{"compound": "Si–Si dimer with its dangling bonds capped by –H (left) and –CH₃ (right) under an applied strain of +1%", "method": "VASP (PBE, half hole)", "Si 2p shift of the left atom [eV]": 0.25}